Computed values

optB86b-vdW predicts that Zr3TiS4Se4 (Cm) (remark: doubtful: it includes the strain energy of another functional's geometry) has an energy of mixing from ZrSSe and TiSSe in the P63mc structure of 16.33 meV/atom.
r2SCAN+D3(BJ)-ATM gives ZrTi3S4Se4 (Cm) (remark: doubtful: it includes the strain energy of another functional's geometry) an energy of mixing from ZrSSe and TiSSe in the P63mc structure of 19.12 meV/atom.